Computed values

Compound	System	Theory	Remark	Result
a bilayer of MoSSe (S-Mo-Se from the bottom) in AbA BaB stacking	sites lettered from the bottom, anions in capitals	rev-vdW-DF2	not checked against measurements; sensitive to the choice of valence shells	interlayer spacing between the facing atomic planes 3.101 Å
a bilayer of α-In2Se3 (fourfold side up) on α-In2Se3 (fourfold side down) in AbBcA BcAaB stacking	sites lettered from the bottom, anions in capitals	optB86b-vdW	not checked against measurements; sensitive to the choice of valence shells	interlayer spacing between the facing atomic planes 2.840 Å
a parallel bilayer of ZrSe2 on GaSe in AbbA BcA stacking	sites lettered from the bottom, anions in capitals, strained to a common lattice	LDA	not checked against measurements	interlayer spacing between the facing atomic planes 2.950 Å; electrostatic potential step (vacuum above minus below) -144.1 mV; interlayer shear mode of rigid layers 16.3 cm-1; interlayer breathing mode of rigid layers 32.3 cm-1
antiparallel-stacked heterobilayer of PtSe2 atop GaSe with the stacking sequence AbbA BaC	stacking order: bottom → top, anions: uppercase, in-plane lattices: strained to match	r2SCAN+rVV10	not checked against measurements	interlayer spacing between the facing atomic planes 3.234 Å; electrostatic potential step (vacuum above minus below) -113.2 mV; interlayer shear mode of rigid layers 12.9 cm-1; interlayer breathing mode of rigid layers 25.1 cm-1; electron transfer from the lower layer to the upper 3.27 ×10¹² cm⁻²
a parallel bilayer of PtSe2 on HfSe2 in AbC AbC stacking	sites lettered from the bottom, anions in capitals, strained to a common lattice	LDA	not checked against measurements	interlayer spacing between the facing atomic planes 2.724 Å; electrostatic potential step (vacuum above minus below) -84.5 mV; interlayer shear mode of rigid layers 20.7 cm-1; interlayer breathing mode of rigid layers 30.7 cm-1
bilayer van der Waals heterostructure of HfS2 on GaS with parallel AbbA BcA stacking	stacking order: bottom → top, anions: uppercase, in-plane lattices: strained to match	r2SCAN+rVV10	not checked against measurements	interlayer spacing between the facing atomic planes 3.109 Å; electrostatic potential step (vacuum above minus below) -26.1 mV; interlayer shear mode of rigid layers 15.9 cm-1; interlayer breathing mode of rigid layers 31.4 cm-1; electron transfer from the lower layer to the upper 0.81 ×10¹² cm⁻²
two-layer PtSe2 slab with parallel orientation and AbC-AbC stacking order	anion positions in capital letters, lowest atomic plane first	rev-vdW-DF2	not checked against measurements; sensitive to the choice of valence shells	interlayer spacing between the facing atomic planes 2.568 Å
2L WS2 (3R, AbA/BcB)	2 GPa pressure applied perpendicular to the layers, first letter is the lowest site, anion sites in capitals	LDA	not checked against measurements	interlayer spacing between the facing atomic planes 2.744 Å; electrostatic potential step (vacuum above minus below) -114.1 mV; interlayer shear mode of rigid layers 25.8 cm-1; interlayer breathing mode of rigid layers 40.9 cm-1; splitting of the top two valence bands at K 135 meV; mean electrostatic potential at the upper layer's atoms minus the lower's -111.9 mV
an antiparallel bilayer of H-WTe2 on H-MoTe2 in AbA BaB stacking	sites lettered from the bottom, anions in capitals, strained to a common lattice	rev-vdW-DF2	not checked against measurements; sensitive to the choice of valence shells	interlayer spacing between the facing atomic planes 3.403 Å
a parallel bilayer of BN in Ab Bc stacking	at +4% biaxial strain, sites lettered from the bottom, anions in capitals	LDA	not checked against measurements	interlayer spacing between the facing atomic planes 3.211 Å; electrostatic potential step (vacuum above minus below) 189.3 mV; interlayer shear mode of rigid layers 39.9 cm-1; interlayer breathing mode of rigid layers 83.0 cm-1; mean electrostatic potential at the upper layer's atoms minus the lower's 183.7 mV
a bilayer of PtSSe (S-Pt-Se from the bottom) on H-MoTe2 in AbA BcA stacking	sites lettered from the bottom, anions in capitals, strained to a common lattice	r2SCAN+rVV10	not checked against measurements	interlayer spacing between the facing atomic planes 3.096 Å; electrostatic potential step (vacuum above minus below) 276.2 mV; interlayer shear mode of rigid layers 18.9 cm-1; interlayer breathing mode of rigid layers 26.0 cm-1; electron transfer from the lower layer to the upper 14.66 ×10¹² cm⁻²
a bilayer of α-In2Se3-type Ga2Se3 (fourfold side down) on α-In2Se3-type Ga2Se3 (fourfold side up) in AcBbA BaAcB stacking	sites lettered from the bottom, anions in capitals	LDA	not checked against measurements	interlayer spacing between the facing atomic planes 3.144 Å; interlayer shear mode of rigid layers 11.9 cm-1; interlayer breathing mode of rigid layers 23.1 cm-1
antiparallel-stacked SnS2 bilayer in the AbC AcB configuration	biaxial strain ε = +4%, site order: bottom to top, uppercase = anion	r2SCAN+rVV10	not checked against measurements	interlayer spacing between the facing atomic planes 2.973 Å; electrostatic potential step (vacuum above minus below) 17.2 mV; interlayer shear mode of rigid layers 21.0 cm-1; interlayer breathing mode of rigid layers 32.4 cm-1; mean electrostatic potential at the upper layer's atoms minus the lower's 16.8 mV; electron transfer from the lower layer to the upper -0.68 ×10¹² cm⁻²
2L MoS2 (3R, AbA/BcB)	biaxial strain ε = +2%, site order: bottom to top, uppercase = anion	rev-vdW-DF2	not checked against measurements; sensitive to the choice of valence shells	interlayer spacing between the facing atomic planes 2.988 Å
AbC AbC-stacked parallel SnSe2-on-ZrSe2 heterobilayer	stacking order: bottom → top, anions: uppercase, in-plane lattices: strained to match	optB86b-vdW	not checked against measurements; sensitive to the choice of valence shells	interlayer spacing between the facing atomic planes 2.976 Å
antiparallel-stacked ZrSe2 bilayer in the AbC AcB configuration	biaxial strain ε = -4%, site order: bottom to top, uppercase = anion	r2SCAN+rVV10	not checked against measurements	interlayer spacing between the facing atomic planes 3.158 Å; electrostatic potential step (vacuum above minus below) 89.9 mV; interlayer shear mode of rigid layers 13.3 cm-1; interlayer breathing mode of rigid layers 31.3 cm-1; mean electrostatic potential at the upper layer's atoms minus the lower's 77.1 mV; electron transfer from the lower layer to the upper -2.18 ×10¹² cm⁻²